DFT results

According to DFT (r2SCAN), an ordered alloy with Se on 1 of 16 Ge sites in germanium (space group Fd-3m, cubic) (neutral Ge15Se supercell, space group F-43m, (111)[11-2] shear, all other stress components relaxed) (remark: not checked against measurements; earlier instabilities weren't tested) has a change in ideal shear strength relative to the pure host of -24.2 %. According to DD-PBE0 on HSE06 geometries, Tc on Al's site in α-Al2O3 (space group R-3c) (charge -1, spin 1/2, about C3 symmetry, nucleus: Al with 6 O at 1.84 to 2.02 Å, 2.76 Å from the atom with the most spin, mean of 3 alike) has a ²⁷Al quadrupolar coupling constant of -1.48 MHz and a spin-up minus spin-down electron count in the atom's Voronoi cell of 0.001 electrons. At the DFT (r2SCAN) level, an In atom (bonded to 6 O; 3.74 Å from the defect) at interstitial H (charge +1; as a hydroxyl; nearest metals Zn at 2.4 Å, Zn at 2.5 Å, Zn at 2.5 Å, Zn at 2.7 Å and In at 3.2 Å) in amorphous In-Ga-Zn oxide (In:Ga:Zn = 1:1:4) (remark: not checked against measurements; a learned potential made the glass; without the cell's charged background, about 0.2 eV higher per unit of positive charge; with the core hole its sign may differ) shows an initial-state ΔBE(In 1s) vs. the In mean in the defect-free film of -0.09 eV and an initial-state indium 1s core-electron binding energy minus that of the same atom without the defect of 0.01 eV. At the RPBE + transition-state theory with a kT/h prefactor level, a Si dangling bond (backed by two Si and one Ge, a model of the Pb1 centre) near the interface of SiO2 on Si0.5Ge0.5(001) strained to Si (1.0 Å into the Si0.5Ge0.5 from interface 1, total charge 0, reaction: Si• + NH3 → Si-NH2 + H) (remark: one path at one site in one model; the bonds that change differ from those named; the released atom ends up bonded, not free; not checked against measurements) shows a log10(k_forward [s⁻¹]), ZPE included, at 125 °C of -4.8 and a log10(k_forward [s⁻¹]), ZPE included, at 400 °C of 2.7. According to r2SCAN-D4//ωB97X-D3(BJ), the reaction of TaH3(CH3O)2 with H2 to form TaH4(CH3O) and CH3OH in the gas phase (remark: the same calculation in ωB97M-V missed its lab check on activation energies; the saddle lies below the separated products) has a H(TS) − H(separated reactants) at 298 K on the singlet (S = 0) surface of 137.2 kJ/mol. At the rev-vdW-DF2 level, an adlayer of NiCp on Al-terminated Ni2Al3(10-11) (lateral cell area: 1.21 nm²) shows a surface work function at 0.8 adsorbates/nm² of 3.61 eV, a mean net charge per adsorbate from Bader analysis, coverage 0.8 per nm² of -1.78 e, a surface work function at 1.7 adsorbates/nm² of 3.52 eV, a mean net charge per adsorbate from Bader analysis, coverage 1.7 per nm² of -1.78 e, a surface work function at 2.5 adsorbates/nm² of 3.55 eV and a mean net charge per adsorbate from Bader analysis, coverage 2.5 per nm² of -1.77 e. At the hybrid DFT (HSE06) level, a Ti-for-Hf substitution paired with H in an interstitial position in monoclinic hafnium oxide (total spin moment of 1 μB in the -2 charge state and 2 μB in the -3 charge state) (remark: the pair isn't bound at some charges) shows a trap level Et − Ev (2-/3-) of 5.51 eV and a trap depth Ec − Et (2-/3-) of 0.21 eV. According to r2SCAN + T-matrix and Boltzmann transport, an As-for-O substitution in indium gallium zinc oxide (space group R3m, rhombohedral) (1 × 10²⁰ cm⁻³ defects of charge -1 on oxygen sites surrounded by 1 Ga and 3 Zn, ordered structural model, phonon scattering by carriers ignored, mean over crystal directions) (remark: this method missed its lab check on dopants that give free carriers; the defect's scattering is probably a little low; the change in the bonds probably reaches beyond the atoms calculated; the real, disordered material conducts heat much less well) has a lattice thermal conductivity (T = 300 K, boundary mean free path Λb = 20 nm) of 4.59 W m⁻¹ K⁻¹, a lattice thermal conductivity (T = 300 K, boundary mean free path Λb = 100 nm) of 7.22 W m⁻¹ K⁻¹ and a lattice thermal conductivity (T = 300 K, boundary mean free path Λb = 1000 nm) of 11.5 W m⁻¹ K⁻¹. At the ωB97M-V/C-PCM//B3LYP-D4 level, aqueous hydrolysis of the silicon–nitrogen bond by H2O in silicon nitride modeled as the Si(NH2)3-NH2 cluster (no additional explicit H2O molecules, 1 mol/L etchant, associative route) (remark: this method missed its lab check; ωB97M-V's Si-N barriers are far below those from measured etch rates) shows an overall free-energy barrier ΔG‡ (25 °C, largest climb from the reactants or any earlier minimum) of 108.3 kJ/mol and a decadic logarithm of the Eyring–Polanyi rate per bond in s⁻¹ at 25 °C in neat water of -6.2. According to PBEsol + SOC + Landauer transport, the fcc Ir Σ7(321)[-111] symmetric tilt GB with H solute (interstitial segregant, 1.21 atoms/nm² of boundary) (remark: the same calculation in r2SCAN missed its lab check on pure metals' clean boundaries; may not be converged) has a solute-induced increase in specific grain boundary resistance of -0.024 fΩ m², a Sharvin-corrected specific resistance of 0.719 fΩ m², an electron reflection coefficient R (mean) of 57.9 % and an area-normalized Landauer conductance of 0.8052 ×10¹⁵ S/m². According to r2SCAN+rVV10, a Pca2_1 HfO2 (100) slab in vacuum (6 cation layers) (1×2 surface cell, polar axis c, bare, 1 Ta and 1 N replacing Hf and O respectively per 51 Å² cell, dopants in the outermost cation layer) (remark: not checked against measurements) has a layer-resolved mean bond-vector change on doping, cation layer 1 from the dopant side of 0.10 angstrom, a layer-resolved mean bond-vector change on doping, cation layer 2 from the dopant side of 0.07 angstrom, a layer-resolved mean bond-vector change on doping, cation layer 3 from the dopant side of 0.03 angstrom, a layer-resolved mean bond-vector change on doping, cation layer 4 from the dopant side of 0.01 angstrom, a layer-resolved mean bond-vector change on doping, cation layer 5 from the dopant side of 0.01 angstrom and a layer-resolved mean bond-vector change on doping, cation layer 6 from the dopant side of 0.00 angstrom. At the r2SCAN on HSE06 geometries level, a P-for-Si substitution paired with a P-for-Si substitution in sinoite (disilicon dinitride oxide) (defect charge +1, electron spin 1/2, point symmetry ~C1) (remark: this charge is never the stable one) shows a sum of N atomic spin populations of 0.29 electrons, a sum of O atomic spin populations of 0.19 electrons, a sum of P atomic spin populations of 0.48 electrons and a sum of Si atomic spin populations of 0.04 electrons.